First-principles data

1. Au at the Ru(0001)/TiN(111) coincidence interface with Ti-terminated TiN, most stable site, one solute atom per 1.01 nm², matched at 16:13 surface cells, rotated by 13.9°, TiN strained by 0.3% and 0.3%: r²SCAN (remark: an idealized interface, with no sites tried inside the TiN) nearest Ru neighbour distance from the Au solute 2.70 Å, nearest Ti neighbour distance from the Au solute 2.76 Å, nearest N neighbour distance from the Au solute 3.30 Å, Bader charge of solute Au -0.88 e, m_Hirshfeld of the Au solute 0.00 μB, Voronoi atomic volume of segregated Au 14.8 Å3